Calculated properties

compound, space group, theory, result
BaCrCl4, C2/m, r²SCAN+U+rVV10, "number of electrons in occupied 5p states per Ba atom 6.0; barium 5p band centre (filled states only, valence band top at zero) -11.59 eV; number of electrons in occupied 3d states per Cr atom 4.6; chromium 3d band centre (filled states only, valence band top at zero) -0.98 eV; number of electrons in occupied 3p states per Cl atom 5.7; chlorine 3p band centre (filled states only, valence band top at zero) -2.52 eV"
Sc3PTe2, C2/c, DFT (r2SCAN), number of electrons in occupied 5p states per Te atom 4.7; DOS-weighted average of E − EF over occupied Te 5p states -4.22 eV